Calculated properties

With r2SCAN+U, we obtain for rhombohedral Ba3Mn2PtO9 (space group R-3m) a Ba 5p electron count per atom (filled states) of 5.9, an occupied Ba 5p band center relative to the valence band maximum of -10.92 eV, a Mn 3d electron count per atom (filled states) of 4.8, an occupied Mn 3d band center relative to the valence band maximum of -4.06 eV, a Pt 5d electron count per atom (filled states) of 7.6 and an occupied Pt 5d band center relative to the valence band maximum of -3.68 eV. With r2SCAN, we obtain for monoclinic Ca4AgAu2 (space group Cm) a nearest-neighbour Ag–Au distance of 2.89 Å, a dNN(Au–Au) of 2.95 Å, a nearest-neighbour Ca–Au distance of 3.02 Å and a nearest-neighbour Ca–Ag distance of 3.10 Å. Calculations on Sr3CaP3 (space group P213) with HSE06 yield a calculated band gap of 0.00 eV. Calculations on Y2C (space group P63/mmc) with r2SCAN yield an unscreened plasma energy of the conduction electrons of 2.29 eV, a lowest of the three principal unscreened plasma energies of 1.96 eV, a lowest bulk plasmon energy of 11.21 eV, a solar absorptivity of the opaque material of 63 %, a visible light transmittance of a 10 nm film of 42 % and a width of the hyperbolic region of 0.00 eV.